First-principles data

1. V2SiO4 (space group Fd-3m): HSE computed least direct gap 3.08 eV
2. In2Hg3Se6 (space group C2): HSE computed least direct gap 1.01 eV, computed band gap with spin-orbit coupling 0.91 eV, density 6.71 g/cm³, energy above competing phases 3 meV/atom